When trigonal BAl3SbAs3 (P3m1) is calculated with HSE06, the theoretical band gap is 0.0 eV.
When cubic RhPtAgAl (F-43m) is calculated with r²SCAN+SOC, the theoretical band gap is 0.0 eV.
When orthorhombic CO2 (Pbcn) (P = 1 GPa) is calculated with HSE06+D3, the theoretical band gap is 8.4 eV.
We ran HSE06 on orthorhombic Ba3Mg6Pt3Ag2Au (Fmm2) (ε_biax = +1.5% in the (010) plane) and found that its theoretical band gap is 0.0 eV.
We ran SOGGA on tetragonal Mo3Al4 (I4/mmm) (lattice fixed to that of Fe3Al4) and found that its theoretical band gap is 0.0 eV.
We ran evGW0@r²SCAN on triclinic Ag2AlGaSSe3 (P1) and found that its theoretical band gap is 2.3 eV.
We ran HSE06 on orthorhombic ZrPtSi (Pnma) ([001] axis strained uniaxially by -1%) and found that its theoretical band gap is 0.0 eV.
We ran r2SCAN on SnSi5Ge6 (P3m1) and found that its theoretical band gap is 0.0 eV.